{"compound": "reaction Ir(CH2CHCHCH2)(Cp)* + O* → Ir(cyclo[CCHCHCHCH])(CH2CHCHCH2)* + OH* on Ir(111) precovered with 7.4 O per nm²", "system": "1.61 nm² cell", "method": "rev-vdW-DF2", "length of the breaking C-H bond in the transition state [Å]": 1.31, "d(H–O) at the transition state for the incipient bond [Å]": 1.41, "rigid-slab imaginary frequency at the first-order saddle point, given as a positive number [cm-1]": 904, "net Bader charge on the adsorbate in the activated complex [e]": -0.25, "zero-point energy correction to the forward activation energy [eV]": -0.12}